Relaxed structures from a DFT study of Fe (Im-3m); in shear on (110) along [001]

They can include metastable forms, forms that only their symmetry keeps from distorting, and reference structures, such as a clean host or a free molecule. Many lattices were held, and may come from another functional.

The crystal (Fe, net moment 2.1 μB), relaxed in PBEsol with its shear strain held at 1.4% and its other strains free:
{"group": "C2/m", "cell": {"a": 2.788, "b": 3.942, "c": 2.399, "beta": 124.71}, "sites": [["Fe", "2a", 0, 0, 0]]}

The crystal (Fe, net moment 2.1 μB), relaxed in PBEsol with its shear strain held at 3.5% and its other strains free:
{"group": "C2/m", "cell": {"a": 2.786, "b": 3.94, "c": 2.379, "beta": 123.81}, "sites": [["Fe", "2a", 0, 0, 0]]}

The crystal (Fe, net moment 2.1 μB), relaxed in PBEsol with its shear strain held at 7% and its other strains free:
{"group": "C2/m", "cell": {"a": 2.781, "b": 3.937, "c": 2.352, "beta": 122.17}, "sites": [["Fe", "2a", 0, 0, 0]]}

The crystal (Fe, net moment 2.2 μB), relaxed in PBEsol with its shear strain held at 10.5% and its other strains free:
{"group": "C2/m", "cell": {"a": 2.773, "b": 3.929, "c": 2.335, "beta": 120.33}, "sites": [["Fe", "2a", 0, 0, 0]]}

The crystal (Fe, net moment 2.2 μB), relaxed in PBEsol with its shear strain held at 14% and its other strains free:
{"group": "C2/m", "cell": {"a": 2.757, "b": 3.927, "c": 2.322, "beta": 118.35}, "sites": [["Fe", "2a", 0, 0, 0]]}

The crystal (Fe, net moment 2.2 μB), relaxed in PBEsol with its shear strain held at 17.5% and its other strains free:
{"group": "C2/m", "cell": {"a": 2.732, "b": 3.936, "c": 2.309, "beta": 116.24}, "sites": [["Fe", "2a", 0, 0, 0]]}

The crystal (Fe, net moment 2.2 μB), relaxed in PBEsol with its shear strain held at 21% and its other strains free:
{"group": "C2/m", "cell": {"a": 2.702, "b": 3.951, "c": 2.301, "beta": 114.03}, "sites": [["Fe", "2a", 0, 0, 0]]}

The crystal (Fe, net moment 2.2 μB), relaxed in PBEsol with its shear strain held at 24.5% and its other strains free:
{"group": "C2/m", "cell": {"a": 2.668, "b": 3.97, "c": 2.297, "beta": 111.75}, "sites": [["Fe", "2a", 0, 0, 0]]}

The crystal (Fe, net moment 2.2 μB), relaxed in PBEsol with its shear strain held at 31.5% and its other strains free:
{"group": "C2/m", "cell": {"a": 2.604, "b": 4.014, "c": 2.3, "beta": 107.23}, "sites": [["Fe", "2a", 0, 0, 0]]}

The crystal (Fe, net moment 2.3 μB), relaxed in PBEsol with its shear strain held at 35% and its other strains free:
{"group": "C2/m", "cell": {"a": 2.577, "b": 4.035, "c": 2.304, "beta": 105.06}, "sites": [["Fe", "2a", 0, 0, 0]]}

The crystal (Fe, net moment 2.2 μB), relaxed in PBEsol with its shear strain held at 28% and its other strains free:
{"group": "C2/m", "cell": {"a": 2.635, "b": 3.992, "c": 2.297, "beta": 109.47}, "sites": [["Fe", "2a", 0, 0, 0]]}

The crystal (Fe, net moment 2.6 μB), relaxed in r2SCAN with its shear strain held at 1.4% and its other strains free:
{"group": "C2/m", "cell": {"a": 2.862, "b": 4.049, "c": 2.463, "beta": 124.72}, "sites": [["Fe", "2a", 0, 0, 0]]}

The crystal (Fe, net moment 2.6 μB), relaxed in r2SCAN with its shear strain held at 3.5% and its other strains free:
{"group": "C2/m", "cell": {"a": 2.853, "b": 4.054, "c": 2.441, "beta": 123.74}, "sites": [["Fe", "2a", 0, 0, 0]]}

The crystal (Fe, net moment 2.6 μB), relaxed in r2SCAN with its shear strain held at 7% and its other strains free:
{"group": "C2/m", "cell": {"a": 2.82, "b": 4.071, "c": 2.41, "beta": 121.76}, "sites": [["Fe", "2a", 0, 0, 0]]}

The crystal (Fe, net moment 2.6 μB), relaxed in r2SCAN with its shear strain held at 10.5% and its other strains free:
{"group": "C2/m", "cell": {"a": 2.789, "b": 4.082, "c": 2.389, "beta": 119.66}, "sites": [["Fe", "2a", 0, 0, 0]]}

The crystal (Fe, net moment 2.7 μB), relaxed in r2SCAN with its shear strain held at 14% and its other strains free:
{"group": "C2/m", "cell": {"a": 2.763, "b": 4.094, "c": 2.373, "beta": 117.57}, "sites": [["Fe", "2a", 0, 0, 0]]}

The crystal (Fe, net moment 2.7 μB), relaxed in r2SCAN with its shear strain held at 17.5% and its other strains free:
{"group": "C2/m", "cell": {"a": 2.732, "b": 4.112, "c": 2.363, "beta": 115.35}, "sites": [["Fe", "2a", 0, 0, 0]]}

The crystal (Fe, net moment 2.7 μB), relaxed in r2SCAN with its shear strain held at 21% and its other strains free:
{"group": "C2/m", "cell": {"a": 2.702, "b": 4.134, "c": 2.358, "beta": 113.12}, "sites": [["Fe", "2a", 0, 0, 0]]}

The crystal (Fe, net moment 2.8 μB), relaxed in r2SCAN with its shear strain held at 24.5% and its other strains free:
{"group": "C2/m", "cell": {"a": 2.651, "b": 4.189, "c": 2.359, "beta": 110.59}, "sites": [["Fe", "2a", 0, 0, 0]]}

The crystal (Fe, net moment 2.8 μB), relaxed in r2SCAN with its shear strain held at 28% and its other strains free:
{"group": "C2/m", "cell": {"a": 2.604, "b": 4.246, "c": 2.362, "beta": 108.14}, "sites": [["Fe", "2a", 0, 0, 0]]}

The crystal (Fe, net moment 2.7 μB), relaxed in r2SCAN with its shear strain held at 22.68% and its other strains free:
{"group": "C2/m", "cell": {"a": 2.68, "b": 4.156, "c": 2.358, "beta": 111.94}, "sites": [["Fe", "2a", 0, 0, 0]]}

The crystal (Fe, net moment 2.2 μB), relaxed in RPBE with its shear strain held at 1.4% and its other strains free:
{"group": "C2/m", "cell": {"a": 2.861, "b": 4.045, "c": 2.462, "beta": 124.71}, "sites": [["Fe", "2a", 0, 0, 0]]}

The crystal (Fe, net moment 2.2 μB), relaxed in RPBE with its shear strain held at 3.5% and its other strains free:
{"group": "C2/m", "cell": {"a": 2.86, "b": 4.039, "c": 2.443, "beta": 123.81}, "sites": [["Fe", "2a", 0, 0, 0]]}

The crystal (Fe, net moment 2.3 μB), relaxed in RPBE with its shear strain held at 7% and its other strains free:
{"group": "C2/m", "cell": {"a": 2.859, "b": 4.026, "c": 2.421, "beta": 122.14}, "sites": [["Fe", "2a", 0, 0, 0]]}

The crystal (Fe, net moment 2.3 μB), relaxed in RPBE with its shear strain held at 10.5% and its other strains free:
{"group": "C2/m", "cell": {"a": 2.847, "b": 4.021, "c": 2.402, "beta": 120.28}, "sites": [["Fe", "2a", 0, 0, 0]]}

The crystal (Fe, net moment 2.3 μB), relaxed in RPBE with its shear strain held at 14% and its other strains free:
{"group": "C2/m", "cell": {"a": 2.828, "b": 4.025, "c": 2.384, "beta": 118.31}, "sites": [["Fe", "2a", 0, 0, 0]]}

The crystal (Fe, net moment 2.3 μB), relaxed in RPBE with its shear strain held at 17.5% and its other strains free:
{"group": "C2/m", "cell": {"a": 2.803, "b": 4.036, "c": 2.371, "beta": 116.22}, "sites": [["Fe", "2a", 0, 0, 0]]}

The crystal (Fe, net moment 2.3 μB), relaxed in RPBE with its shear strain held at 21% and its other strains free:
{"group": "C2/m", "cell": {"a": 2.772, "b": 4.055, "c": 2.363, "beta": 114.0}, "sites": [["Fe", "2a", 0, 0, 0]]}

The crystal (Fe, net moment 2.4 μB), relaxed in RPBE with its shear strain held at 24.5% and its other strains free:
{"group": "C2/m", "cell": {"a": 2.739, "b": 4.079, "c": 2.361, "beta": 111.73}, "sites": [["Fe", "2a", 0, 0, 0]]}

The crystal (Fe, net moment 2.4 μB), relaxed in RPBE with its shear strain held at 31.5% and its other strains free:
{"group": "C2/m", "cell": {"a": 2.678, "b": 4.128, "c": 2.366, "beta": 107.25}, "sites": [["Fe", "2a", 0, 0, 0]]}

The crystal (Fe, net moment 2.4 μB), relaxed in RPBE with its shear strain held at 28% and its other strains free:
{"group": "C2/m", "cell": {"a": 2.707, "b": 4.103, "c": 2.362, "beta": 109.47}, "sites": [["Fe", "2a", 0, 0, 0]]}
